DFT results

We ran PBEsol on ordered MgSn₀.₅Si₀.₅N₂ in I4̄ and found that its θD^el is 610.3 K.
We ran PET-MAD-S 1.6 (machine-learned potential) on ordered In₀.₈Ga₀.₂P₀.₄As₀.₆ in Imm2 and found that its θD^el is 267.9 K.
When Ti₂N₂O in Cmc2₁ is calculated with PBEsol, the θD^el is 415.1 K.
We ran GFN1-xTB (tight binding) on zinc-blende SiGe in F-43m and found that its θD^el is 383.9 K.
We ran PBE on TiSiN2O in Cc and found that its θD^el is 556.8 K.
When CsNaF3 in Pm-3m is calculated with PET-MAD-S 1.6 (machine-learned potential), the θD^el is 186.4 K.
We ran PBE on ordered CdTe₀.₂₅Se₀.₇₅ in P4̄3m and found that its θD^el is 175.4 K.
We ran rigid-ion Morse (force field) on ordered TiGe₀.₅Si₀.₅O₄ in C2 (remark: doubtful) and found that its θD^el is 463.3 K.
We ran PET-OMAD-S (machine-learned potential) on ordered Cd₀.₅Hg₀.₅Te in P4̄m2 and found that its θD^el is 131.6 K.
We ran PBEsol on ordered YScAl₀.₅In₀.₅N₃ in P2/m and found that its θD^el is 640.5 K.
When Mg2SeS in Cm is calculated with PBEsol, the θD^el is 280.9 K.
We ran PET-OMat-S (machine-learned potential) on Hf₃Ru₃BiP₂ in P6̄ and found that its θD^el is 296.5 K.